Task: estimate the r²SCAN result for orthorhombic NbGaGe (100) (#43) (remark: on (100), next to Nb).
Answer: Ea(H2* dissociation, r2SCAN) 0.28 eV and H2 dissociation TS energy (r2SCAN) -0.14 eV

Task: estimate the r²SCAN result for the (111) surface of LaIn3 (Pm-3m) (remark: on (111), next to In and La).
Answer: Ea(H2* dissociation, r2SCAN) 0.55 eV, kinetic barrier to dissociative adsorption of H2 gas with the r2SCAN meta-GGA 0.374 eV, H2 dissociated-state energy with the fragments next to each other (r2SCAN meta-GGA) 0.04 eV and H2 dissociation TS energy (r2SCAN) 0.37 eV

Q: What does r²SCAN give for the (10-10) surface of Hf4Al3 (P6/mmm) (remark: on the Hf2Al side of (10−10), next to Hf)?
A: The Ea(H2* dissociation, r2SCAN) is 0.09 eV and the H2 dissociation TS energy (r2SCAN) is -0.47 eV.

Q: What does r²SCAN give for tetragonal Sc9Sb5O5 (100) (#85) (remark: on (100), next to Sc)?
A: The Ea(H2* dissociation, r2SCAN) is 0.20 eV, the H2 dissociation TS energy (r2SCAN) is -0.03 eV and the H2 dissociated-state energy with the fragments next to each other (r2SCAN meta-GGA) is -0.90 eV.

Task: estimate the r²SCAN result for orthorhombic YFeH4 (010) (#63) (remark: on (010), next to Fe, H and Y).
Answer: Ea(H2* dissociation, r2SCAN) 1.45 eV, kinetic barrier to dissociative adsorption of H2 gas with the r2SCAN meta-GGA 1.327 eV and H2 dissociation TS energy (r2SCAN) 1.33 eV